DFT results

With r²SCAN+rVV10, we obtain for Rh adatom on free-standing single-layer 1T-PtSe2 with a V_Pt monovacancy (remark: this method missed its lab check; a much deeper state that heals the lattice may be missing; a lower state that displaces an atom of the sheet isn't counted) a −ΔE_ads at the most stable site, relative to the free atom of 6.39 eV, an energy at the most stable site relative to bulk Rh of -0.60 eV and a relative energy of the deepest site (zero: adatom on pristine sheet) of -3.45 eV. With LAK on r²SCAN geometries, we obtain for a Zn atom (bonded to 5 O; 3.70 Å from the defect) at an O vacancy (charge 0; the missing O was bonded to 3 Ga; nearest metals Ga at 1.5 Å, Ga at 1.9 Å, Ga at 2.5 Å, Ga at 3.1 Å and Ga at 3.5 Å) in a-Ga-Zn-O (cation ratio Ga:Zn = 5:1) (remark: such values missed their lab check; a learned potential made the glass) a C_Q(⁶⁷Zn) of -22.3 MHz. Calculations on Au on Hf's site in monoclinic HfO2 (space group P21/c) (net spin 0 μB at charge -3 and 1 μB at charge -4) with DD-r²SCAN (remark: it has rearranged away from the named sites; one charge is never the lowest (negative U); from an extrapolated curve; such barriers missed their lab check, and real ones can be far lower) yield a Marcus barrier for conduction-band electron capture by the -3 charge state of 0.17 eV. With rev-vdW-DF2//r²SCAN+rVV10, we obtain for the reaction Ti(CH3)* + F* + Al(CH3)3(g) → Ti(CH3)2* + AlF(CH3)2(g) at a top Ti atom (originally bonded to 4 O and 2 F) on fluorinated anatase TiO2(101) at 10.3 F/nm² (1.16 nm² cell) (remark: not checked against measurements; a state may be metastable) a ligand uptake energy (negative = exothermic) of 0.40 eV. Calculations on the aqueous cleavage of the Si-Br bond of Si(SiH3)3-Br (a cluster model of silicon after a halogen's etch) by water (helped by F⁻) (3 further explicit waters, etchant at 1 mol/L, associative path) with ωB97M-V/SMD//B3LYP-D4 (remark: this method missed its lab check; no saddle was found, so a constrained structure stands in for it; in ωB97M-V/SMD it lies below a neighboring minimum, so is no barrier from that side) yield a ΔG‡(TS1) vs. separated reactants (Si–O formation, 25 °C) of 22.9 kJ mol⁻¹. With rev-vdW-DF2, we obtain for RuCp adsorbed on Ru(10-15) a nearest-neighbour distance from adsorbate Ru to surface Ru of 2.50 Å, a minimum adsorbate–surface C–Ru distance of 2.23 Å, an intra-adsorbate Ru–C bond length of 2.11 Å and a r_max(C–C), adsorbate-internal bonds of 1.47 Å. Calculations on the reaction TaF2* + H* → TaF* + HF* on Si-terminated TaSi2(10-12) with optB88-vdW//rev-vdW-DF2 (remark: the same calculation in rev-vdW-DF2 missed its lab check; the saddle is only one stage's, and another may be higher; DFT didn't follow the whole path) yield an ETS − EIS, with the reactants adsorbed separately as the initial state of 1.57 eV. With ωB97M-V//PBE0-D3(BJ), we obtain for the gas-phase reaction SiF3(OtBu) → SiF3(OH) + Me2C=CH2 (remark: not checked against measurements) an enthalpy of reaction at 298 K of 67.3 kJ mol⁻¹, a Gibbs free energy of reaction at 298 K and 1 bar of 13 kJ mol⁻¹, a Gibbs free energy of reaction at 500 K and 1 bar of -25 kJ mol⁻¹ and a Gibbs free energy of reaction at 700 K and 1 bar of -64 kJ mol⁻¹. With r²SCAN+rVV10, we obtain for polar o-phase (Pca21) Hf0.5Zr0.5O2 containing uncompensated O vacancies at a site concentration of 1.56% ((001) film at +2% biaxial strain, one quasi-random Hf16Zr16O63 cell) an average QTAIM atomic charge of Hf of 2.73 e, an average QTAIM atomic charge of Zr of 2.62 e and an average QTAIM atomic charge of O of -1.36 e. With r²SCAN + Boltzmann transport with a constant relaxation time, we obtain for tetragonal MgAl2 (space group I4_1/amd, tetragonal) (r2SCAN structure) (remark: this method missed its lab check on Hall coefficients for a constant mean free path) a normal Hall coefficient at 295 K (low field along a, negative for n-type conduction) of 0.036 ×10⁻¹⁰ m³/C, an ordinary part of the weak-field Hall coefficient at 295 K for H//c (RH < 0 if electron-like) of -0.087 ×10⁻¹⁰ m³/C and an orientation-averaged normal Hall coefficient at 295 K (low field, negative for n-type conduction) of -0.005 ×10⁻¹⁰ m³/C. Calculations on Ag migration by the vacancy mechanism in RuAl (space group Pm-3m) (on Ru's site, paired with a vacancy of Ru) with optB86b-vdW on r²SCAN geometries (remark: the same calculation in r2SCAN missed its lab check; an upper bound) yield an activation energy of diffusion at a fixed vacancy concentration of 2.13 eV. Calculations on Cr_Si in α-quartz SiO2 (space group P3_221, trigonal) (net spin 3 μB at charge -1 and 4 μB at charge -2, in a metastable form at charge -2) with HSE (remark: such values missed their lab check) yield a reorganization energy in charge state -1, from the optimized geometry of charge state -2 of 1.50 eV, a Huang-Rhys parameter for charge state -1, from the relaxed geometry of charge state -2 of 41, an accepting-mode phonon energy ħΩ for charge state -1, along the -1/-2 configuration coordinate of 30 meV, a reorganization energy in charge state -2, from the optimized geometry of charge state -1 of 1.44 eV, a Huang-Rhys parameter for charge state -2, from the relaxed geometry of charge state -1 of 40 and an accepting-mode phonon energy ħΩ for charge state -2, along the -1/-2 configuration coordinate of 30 meV. With rev-vdW-DF2 with HSE06 band edges, we obtain for C_i in wurtzite CdS (space group P6_3mc, hexagonal) (with the pure elements as reservoirs) (remark: a lower state may be missing; not checked against measurements) an energy of defect formation with the Fermi level at the gap centre of 4.62 eV and a lowest-formation-energy charge state at midgap of 1 e. With scalar-relativistic r²SCAN, we obtain for the Fe + Pb system (two neutral atoms in free space) (lowest electronic state found, the interaction energy over the bare nuclei's repulsion) (remark: not checked against measurements) a screening function Φ(R = 0.35 Å) of 0.0871, a screening function Φ(R = 0.4 Å) of 0.0680, a screening function Φ(R = 0.45 Å) of 0.0541, a screening function Φ(R = 0.5 Å) of 0.0435, a screening function Φ(R = 0.6 Å) of 0.0281 and a screening function Φ(R = 0.7 Å) of 0.0183. With ωB97M-V//ωB97X-D3(BJ), we obtain for the gas-phase dissociative electron attachment e⁻ + C2H5F → CH3CHF + H⁻ (parent molecule: fluoroethane) (remark: not checked against measurements) a thermochemical threshold at 0 K of 3.41 eV. With r²SCAN+rVV10, we obtain for ZnEt2 adsorbed on bare bixbyite Y2O3(111) (coverage 0.52 per nm², intact) (remark: not checked against measurements) a ΔE_ads (negative means binding) of -1.90 eV.